crystal	case	functional	remark	result
amorphous MoO3 with 4.1 OH per nm² (a model of molybdenum's native oxide), carrying the product of O-H* + Ru(EtCp)(NC4H4) → O-Ru(EtCp)* + pyrrole	reaction Ru(EtCp)* + H2 → RuH* + EtCpH, supercell area 1.46 nm², p$_{gas}$ = 10 Pa	transition-state theory on r2SCAN+rVV10	not checked against measurements; from a constrained structure, not a true saddle; one patch of a glass that a learned potential made; the precursor's own reaction is doubtful; with estimated vibrations	log10 of the frequency factor for reaction of the adsorbed molecule in s⁻¹ at 250 °C 10.9; base-10 logarithm of the unimolecular rate constant from the adsorbed state in s⁻¹ at 250 °C 5.7
clean copper (111) surface	reaction [C4H9O3P]H* + HfI4 → [C4H9O3P]HfI3* + HI at a full inhibitor layer of butylphosphonic acid (bound by BuPO3H2 → PC4H10O3* + ½ H2; 5.4 per nm²), supercell area 1.48 nm², p$_{gas}$ = 10 Pa	transition-state theory on optB88-vdW//r2SCAN+rVV10	not checked against measurements; from a constrained structure, not a true saddle; with estimated vibrations	base-10 logarithm of the unimolecular rate constant from the adsorbed state in s⁻¹ at 250 °C -23.3
amorphous HfO$_{2}$ film surface with an areal OH density of 6.7/nm²	tris(methylcyclopentadienyl)yttrium adsorbed on a full inhibitor layer of aniline (bound by aniline + OH* → C6H6N* + H2O; 4.2 per nm²), less one molecule per cell,, 1.19 nm² periodic slab model	HSE06-D3(BJ)//r2SCAN+rVV10	not checked against measurements; one patch of a glass that a learned potential made	molecular adsorption energy (negative if bound) -1.02 eV
distorted bare cubic TaN(100) surface	tetrakis(ethylmethylamido)hafnium adsorbed, 1.54 nm² periodic slab model	rev-vdW-DF2//r2SCAN+rVV10	not checked against measurements; a structure isn't fully relaxed; its electronic state is in doubt; the ideal slab's distortion is peculiar to this cell	molecular adsorption energy (negative if bound) -3.10 eV
amorphous SiO$_{2}$ film surface with an areal OH density of 4.1/nm²	reaction O-H* + Al(iBu)3 → O-Al(iBu)2* + isobutane (Al(iBu)3 = triisobutylaluminium) at a full inhibitor layer of (dimethylamino)trimethylsilane (bound by SiMe3(NMe2) + H* → SiC3H9* + C2H7N; 2.8 per nm²), less one molecule per cell,, supercell area 1.45 nm², p$_{gas}$ = 10 Pa	transition-state theory on HSE06-D3(BJ)//r2SCAN+rVV10	not checked against measurements; one patch of a glass that a learned potential made; the slab has a lower form; with estimated vibrations	Arrhenius activation energy for reaction from the adsorbed state (250 °C) 0.70 eV; base-10 logarithm of the unimolecular rate constant from the adsorbed state in s⁻¹ at 250 °C 6.3; lg(k$_{rev}$/s⁻¹), T = 250 °C -10.3; −k$_{B}$ d ln k$_{des}$/d(1/T) of the gaseous product at 250 °C 0.30 eV; log10 k$_{des}$ (k$_{des}$ in s⁻¹) for the gaseous product at 250 °C 12.4; decadic logarithm of the reaction probability per incident molecule at 250 °C -4.4
bare W(110)	MoCl5 adsorbed on a full inhibitor layer of benzoic acid (bound by PhCOOH → C7H5O2* + ½ H2; 2.0 per nm²), less one molecule per cell,, 1.48 nm² cell	r2SCAN+rVV10	-	shortest distance from the molecule's Cl to the surface's W 2.46 Å; shortest distance from the molecule's Mo to the surface's W 2.52 Å; height of the precursor Mo atom above the topmost heavy atom of the undisturbed layer 0.1 Å; total Bader charge of the adsorbed molecule -1.67 e
clean TiN(100)	reaction Ru(tmm)(CO)3 → Ru(tmm)(CO)2* + CO* (Ru(tmm)(CO)3 = tricarbonyl(trimethylenemethane)ruthenium) at a full inhibitor layer of phenylphosphonic acid (bound by PhPO3H2 → PC6H6O3* + ½ H2; 4.5 per nm²), less one molecule per cell,, supercell area 1.78 nm², p$_{gas}$ = 10 Pa	transition-state theory on r2SCAN+rVV10	not checked against measurements; a higher saddle may lie on the way; from a constrained structure, not a true saddle; with estimated vibrations	Arrhenius activation energy for reaction from the adsorbed state (250 °C) 2.60 eV; log10 of the frequency factor for reaction of the adsorbed molecule in s⁻¹ at 250 °C 11.3; base-10 logarithm of the unimolecular rate constant from the adsorbed state in s⁻¹ at 250 °C -13.8; lg(k$_{rev}$/s⁻¹), T = 250 °C -8.0; decadic logarithm of the reaction probability per incident molecule at 250 °C -26.6
wurtzite CoO(0001) with 5.7 bridging OH per nm² (a model of cobalt's native oxide)	reaction Mo(cht)(CO)3 → C10H7MoO3* + H* (by C-H scission, and then H2O leaves to the gas, taking the surface's OH with it; Mo(cht)(CO)3 = tricarbonyl(cycloheptatriene)molybdenum), 1.40 nm² cell, gas at 10 Pa	transition-state theory on optB88-vdW//r2SCAN+rVV10	not checked against measurements; this method nearly closes the oxide's gap	−k$_{B}$ d ln k$_{des}$/d(1/T) of the gaseous product at 250 °C 0.74 eV; log10 k$_{des}$ (k$_{des}$ in s⁻¹) for the gaseous product at 250 °C 9.2